Calculated properties

## isolated Rh adatom on single-layer WS2, without surface reaction
rev-vdW-DF2 results
remark: the same calculation in r2SCAN+rVV10 missed its lab check
binding energy relative to the free atom (positive = bound): 2.99 eV

## the gas-phase ion-pair formation e⁻ + SeHF → SeF⁺ + H⁻ + e⁻
CCSD(T)//ωB97X-D3(BJ) results
remark: not checked against measurements
0 K thermochemical limit for the reaction: 12.12 eV